gas-phase FeOCl2 fragmenting into FeOCl and atomic chlorine was studied in ωB97M-V//ωB97X-D3(BJ) (remark: not checked against measurements; the double hybrid and the other functionals disagree; a ground state's spin is unsure), where its bond dissociation energy at 0 K equals 2.19 eV.
gas-phase MoF2(OH) fragmenting into MoF(OH) and atomic fluorine was studied in B2GP-PLYP-D3(BJ)//ωB97X-D3(BJ) (remark: not checked against measurements), where its bond dissociation energy at 0 K equals 5.49 eV.
Within r2SCAN-D4//ωB97X-D3(BJ), the gas-phase dissociation SiI(OMe)3 → Si(OMe)3 + I (remark: not checked against measurements) is found to have a bond dissociation energy at 0 K of 3.48 eV.
Within ωB97M-V//ωB97X-D3(BJ), the removal of PH3 from gaseous GeH2(PH3) to leave GeH2 (remark: not checked against measurements) is found to have a bond dissociation energy at 0 K of 0.75 eV.
the removal of PF3 from gaseous Ru(CO)3(PF3) to leave Ru(CO)3 was studied in B2GP-PLYP-D3(BJ)//ωB97X-D3(BJ) (remark: not checked against measurements), where its bond dissociation energy at 0 K equals 1.82 eV.
Within ωB97M-V//ωB97X-D3(BJ), the gas-phase dissociation Sn(allyl)Me3 → SnMe3 + allyl (remark: not checked against measurements) is found to have a bond dissociation energy at 0 K of 2.34 eV.
Within B2GP-PLYP-D3(BJ)//ωB97X-D3(BJ), the removal of OAc from gaseous SiCl3(OAc) to leave SiCl3 (remark: not checked against measurements) is found to have a bond dissociation energy at 0 K of 4.94 eV.
the gas-phase dissociation Mo(PhEt)2 → Mo(PhEt) + PhEt (PhEt: ethylbenzene) was studied in r2SCAN-D4//ωB97X-D3(BJ) (remark: not checked against measurements), where its bond dissociation energy at 0 K equals 3.68 eV.
Within ωB97M-V//ωB97X-D3(BJ), gas-phase CHFBr2 fragmenting into CHBr2 and atomic fluorine (remark: not checked against measurements) is found to have a bond dissociation energy at 0 K of 4.63 eV.
gas-phase OsH4 fragmenting into OsH3 and atomic hydrogen was studied in CCSD(T)//ωB97X-D3(BJ) (remark: not checked against measurements), where its bond dissociation energy at 0 K equals 2.98 eV.
Within r2SCAN-D4//ωB97X-D3(BJ), gas-phase WOCl fragmenting into WCl and atomic oxygen (remark: not checked against measurements) is found to have a bond dissociation energy at 0 K of 7.66 eV.
the gas-phase dissociation Rh(OMe) → Rh + OCH3 was studied in CCSD(T)//ωB97X-D3(BJ) (remark: not checked against measurements; a ground state's spin is unsure; an atom's spin-orbit lowering may be too small), where its bond dissociation energy at 0 K equals 2.55 eV.
Within B2GP-PLYP-D3(BJ)//ωB97X-D3(BJ), the gas-phase dissociation GaMe3(PMe3) → GaMe3 + PMe3 (remark: not checked against measurements) is found to have a bond dissociation energy at 0 K of 0.84 eV.
the gas-phase dissociation Re(O)Me → ReMe + O was studied in ωB97M-V//ωB97X-D3(BJ) (remark: not checked against measurements; includes a large, rough spin-orbit shift), where its bond dissociation energy at 0 K equals 6.31 eV.
Within ωB97M-V//ωB97X-D3(BJ), the gas-phase dissociation CoCp(CNMe) → CoCp + CNMe (CNMe: methyl isocyanide) (remark: not checked against measurements) is found to have a bond dissociation energy at 0 K of 1.84 eV.
the gas-phase dissociation Cu(CNMe) → Cu + CNMe (CNMe: methyl isocyanide) was studied in ωB97M-V//ωB97X-D3(BJ) (remark: not checked against measurements), where its bond dissociation energy at 0 K equals 0.66 eV.